Calculated properties

1. Hf2ZnSi, (010) film, about 9 Å thick (on the ordered crystal's own axes), with Hg for the outermost Zn: PBEsol work function 4.28 eV
2. CoAg2Cu (R3m), (11-20) surface, 4.1 Å film: r2SCAN work function 4.28 eV
3. PoSe3 (Im-3m), (001) surface, 8.8 Å film: HSE12s work function 4.53 eV
4. Hf3C2N (P-3m1), (10-10) surface, 5.6 Å film: vdW-DF3-opt2 work function 4.52 eV
5. Sc2NiIn2Sn4 (Cmmm), (100) surface, 8.5 Å film: LDA work function 4.19 eV
6. VTe5 (Cmcm), sheet, 1 layer: HSE06+D3(BJ) (remark: doubtful: the k-mesh, or the interpolation on it, may be too coarse) work function 4.37 eV
7. DyCu2Si2 (I4/mmm), (100) surface, 3.9 Å film: PBEsol work function 4.09 eV
8. MgCo3Al2, (110) film, about 8 Å thick, with Tl for the outermost Al: LDA (remark: doubtful) work function 4.10 eV
9. PdSn4 (P4/nbm), (100) surface, 12.9 Å film: rev-vdW-DF2 work function 4.28 eV
10. Fe2Pd8Ag, thin (100)-oriented layer, about 13 Å thick (on the ordered crystal's own axes): HSE06 work function 4.35 eV
11. V2CAs2 (R-3m), sheet, 2 layers: LDA work function 5.33 eV
12. TiNb4 (C2/m), (100) surface, 13.4 Å film: SG4 work function 3.64 eV
13. RuCo2Ag (P3m1), (11-20) surface, 3.9 Å film: r2SCAN work function 4.22 eV
14. TiIrCoGe (I-4m2), (100) surface, 5.8 Å film: r2SCAN work function 4.26 eV
15. CaLa4Y (P4/mmm), (110) surface, 10.4 Å film: PBEsol work function 2.90 eV
16. BaCo2Ga5 (Immm), (010) surface, 6.9 Å film: PBEsol work function 3.88 eV
17. Sc4WRu5 (P4/mmm), (110) surface, 4.4 Å film: r2SCAN work function 3.90 eV
18. IrBiP (P2_1/c), (001) surface, 11.7 Å film: HSE06 (remark: doubtful) work function 4.61 eV
19. RuRhNi2 (I-4m2), (100) surface, 7.2 Å film: BLYP work function 4.42 eV
20. Mo2S2SeTe, As on the S site (site 2 of 2) in a sheet, 8.33% As: LDA (remark: doubtful) work function 5.14 eV
21. ZrTi2Mn (P4/mmm), (110) surface, 4.2 Å film: HSE06 work function 3.88 eV
22. Pt4NiAu (P4/mmm), (110) surface, 7.8 Å film: HSEsol work function 5.45 eV
23. Ag2RuBr6, freestanding sheet: r2SCAN work function 6.24 eV
24. Sr2Ag2Ga (C2/c), (100) surface, 20.0 Å film: HSE06 work function 2.36 eV